1. interstitial H near the interface of SiO2 on 4H-SiC(1-100), 1.8 Å into the amorphous SiO2 from interface 2, bonded to 1 O at charge +1, bonded to 1 C at charge -1, Fermi level at the VBM of 4H-SiC, against H2 molecules: r2SCAN (remark: one site in one model; not converged with the cell's size; its depth differs with its charge; not checked against measurements) E^f (q = -1) 0.39 eV
2. Hf/N-terminated HfN(100) with adsorbed Hf(NH3)F2: optB88-vdW//rev-vdW-DF2 (remark: the same calculation in rev-vdW-DF2 missed its lab check; some starts fell apart, so it may be short-lived) energy of formation from Hf(s), HF(g), NH3(g) and H2(g) -5.62 eV
3. AlH3Cl adsorbed on Al/Cu-terminated θ-CuAl2(101): optB88-vdW//rev-vdW-DF2 (remark: the same calculation in rev-vdW-DF2 missed its lab check; some starts fell apart, so it may be short-lived) E_f [reference phases: Al(s), HCl(g), H2(g)] -1.76 eV
4. AlHCp adsorbed on Al/Ru-terminated RuAl(110): rev-vdW-DF2 (remark: this method missed its lab check; an adsorbate's ring lies on the surface, and has nearly left its metal; some starts fell apart, so it may be short-lived) E_f [reference phases: Al(s), CH4(g), H2(g)] 2.99 eV
5. C2H5 adsorbate on Rh(111) with an existing adlayer of 1.9 C5H4Me per nm², supercell area of 1.57 nm²: rev-vdW-DF2 (remark: this method missed its lab check on clean surfaces) energy of formation from CH4(g) and H2(g) 1.01 eV
6. Ru(CH3NC(CH3)NCH2)(Me-amd) adsorbed on Ru(10-15), Me-amd: N,N'-dimethylacetamidinate: RPBE//rev-vdW-DF2 (remark: the same calculation in rev-vdW-DF2 missed its lab check) energy of formation from Ru(s), CH4(g), NH3(g) and H2(g) 9.69 eV
7. OCCH2CC(O)O adsorbed on Ir(100): rev-vdW-DF2 (remark: this method missed its lab check) reaction energy to form it from the gases H2O, CH4 and H2 4.44 eV
8. In vacancy near the interface of Al2O3 on cation-terminated In0.5Ga0.5As(001), 9.3 Å into the In0.5Ga0.5As from interface 2, the lower cation-terminated (001) face of In0.5Ga0.5As against Al2O3, at a site bonded to 4 As, Fermi level at the VBM of In0.5Ga0.5As, against tetragonal In: r2SCAN (remark: one site in one model; the defect moves or rebonds away from this site; not converged with the cell's size; not checked against measurements) E^f (q = 0) 3.62 eV
9. O_i defect in amorphous In-Ga oxide, cation ratio In:Ga = 1:1, site that relaxes to a peroxide ion in charge state 0, with one O bonded to Ga at 1.94 Å and In at 2.27 Å and the second O to two Ga at 1.89 and 2.07 Å, E_F = E_CBM, μ referenced to ½O2: r2SCAN (remark: a learned potential made the glass; not checked against measurements, and a related check on crystals missed; one site in one model) defect formation energy E^f[X^q] for q = 0 0.67 eV, defect formation energy E^f[X^q] for q = -2 -0.31 eV
10. surface-bound CH3CH(CH2)NH2 on aluminum-terminated NiAl(100): optB88-vdW//rev-vdW-DF2 (remark: the same calculation in rev-vdW-DF2 missed its lab check) reaction energy to form it from the gases CH4, NH3 and H2 0.23 eV
11. CH2 adsorbed on silicon-terminated RhSi(011) with the MnP structure (lattice axes b < a < c) and a precoverage of 15.2 Si per nm², supercell area of 1.58 nm²: RPBE//rev-vdW-DF2 (remark: the same calculation in rev-vdW-DF2 missed its lab check on clean surfaces; an adsorbed state may be short-lived) energy of formation from CH4(g) and H2(g) 0.45 eV, ΔE_ads relative to the clean surface (positive = weaker adsorption) -0.88 eV
12. Ga on Hf's site near the interface of amorphous HfO2 on amorphous InGaZn4O7, 6.0 Å into the amorphous HfO2 from interface 2, at a site bonded to 6 O, Fermi level at the VBM of amorphous InGaZn4O7, against α-Ga and hcp Hf: HISS (remark: one site in one model; not converged with the cell's size; a hybrid's energy for a metal is a doubtful reference; not checked against measurements) E^f (q = +3) 3.94 eV
13. O_i close to the Si(001)–Si2N2O boundary, 3.8 Å into the Si from interface 2, bonded to 2 Si at charge 0, Fermi level at the VBM of Si, against O2 molecules: HISS (remark: one site in one model; not checked against measurements) E^f (q = 0) -3.36 eV
14. interstitial O at the interfaces of SiO2 on both polar surfaces of GaN, 0.2 Å into the GaN from interface 1, the Ga face, (0001), of GaN against SiO2, bonded to 4 Ga at charge +2, bonded to 3 Ga at charge -2, Fermi level at the VBM of GaN, against O2 molecules: r2SCAN (remark: one site in one model; includes a wider rearrangement of the stack; the defect moves or rebonds away from this site; its depth differs with its charge; not checked against measurements) E^f (q = +2) -1.21 eV, E^f (q = +1) -0.76 eV
15. SiH2SiH2–ScSi(010) adsorption system (scandium/silicon surface termination, Miller indices in the c < a < b setting): r2SCAN+rVV10//rev-vdW-DF2 (remark: the same calculation in rev-vdW-DF2 missed its lab check) energy of formation from SiH4(g) and H2(g) -1.59 eV
16. oxygen interstitial close to the amorphous HfO2/amorphous InGaZnO4 interface, 0.0 Å into the amorphous HfO2 from interface 1, bonded to 2 O at charge +2, bonded to 1 Ga + 1 Hf + 1 Zn at charge -2, Fermi level at the VBM of amorphous InGaZnO4, against O2 molecules: HISS (remark: one site in one model; includes a wider rearrangement of the stack; the defect moves or rebonds away from this site; not converged with the cell's size; its depth differs with its charge; not checked against measurements) E^f (q = -2) 4.30 eV